Calculated properties

[r2SCAN meta-GGA] Ti₂IrGe₅ in C222: formation enthalpy = -0.25 eV per atom
[GGA-PBEsol] Cu₄BP in P4/mmm: formation enthalpy = 0.12 eV per atom
[r2SCAN+rVV10] Ca₂Rh₃Ni in R3̄m: formation enthalpy = -0.38 eV per atom
[MS0] MnNiPtAl in F4̄3m: formation enthalpy = -0.71 eV per atom
[r2SCAN meta-GGA] Pt₅Li in P4/mmm: formation enthalpy = -0.16 eV per atom
[HSE06+D3(BJ)] HfSnO₄ in C2/m: formation enthalpy = -2.40 eV per atom
[r2SCAN+SOC] LaTiPd₂ in P4/mmm: formation enthalpy = -0.59 eV per atom
[MS0] Ti2ZrMo2 in R-3m (remark: doubtful: it includes the strain energy of another functional's geometry): formation enthalpy = -0.06 eV per atom
[GGA-PBEsol] Au2AgGa in P4/mmm: formation enthalpy = -0.10 eV per atom
[GGA-PBEsol] Si₃CO₈ in C2: formation enthalpy = -2.37 eV per atom
[r2SCAN meta-GGA] Zr₂Pt₂GaAs in I4̄2d: formation enthalpy = -1.14 eV per atom
[r2SCAN+D3(BJ)-ATM] V₂Cu₂C in R3̄m: formation enthalpy = -0.17 eV per atom